Calculated properties

Task: estimate the HSE06 ΔSCF on r²SCAN+rVV10 geometries result for a surface Al atom (bonded to 4 O, and to Si of the adsorbate; 1.4 Å below the adsorbate-free surface's top heavy atom) beside reacted SiH2 (turned into H3OSi (with OH from the slab, on Al)) on amorphous Al2O3 with a surface OH density of 7.2 nm⁻² (0.90 nm⁻² coverage) (remark: its lab check passed, but had no case like this; one small patch, and a learned potential made the glass; the surface is metastable, as it has a lower form; other products may be lower).
Answer: Al 2p3/2 BE shift from the substrate signal 0.06 eV

Q: What does scalar-relativistic Hartree-Fock give for the isolated neutral B–Re diatomic system (lowest electronic state found, relative to the separated-atom limit) (remark: not checked against measurements; lacks spin-orbit coupling, which matters here)?
A: The E_int at R = 1.3 Å is 9.071 eV, the E_int at R = 1.4 Å is 5.060 eV, the E_int at R = 1.5 Å is 2.609 eV and the E_int at R = 1.6 Å is 1.017 eV.

Task: estimate the scalar-relativistic r²SCAN result for an isolated pair of neutral H and Sb atoms (lowest electronic state found, spin-unrestricted).
Answer: expectation value of S² at a separation of 0.05 Å 2.01, expectation value of S² at a separation of 0.07 Å 2.01, expectation value of S² at a separation of 0.1 Å 2.01, expectation value of S² at a separation of 0.125 Å 2.01, expectation value of S² at a separation of 0.15 Å 2.01 and expectation value of S² at a separation of 0.2 Å 2.01

Q: What does HISS give for a self-trapped hole center in a-Ga2O3 (peroxide configuration, q = +2) (on atoms within a few Å of an O site at the top of the valence band, originally bonded to Ga at 1.78 Å, Ga at 1.78 Å) (remark: a learned potential made the glass; not checked against measurements, and a related check on crystals missed; a single hole may be bound too weakly; one site in one model)?
A: The effective electron–electron correlation energy U is -1.55 eV.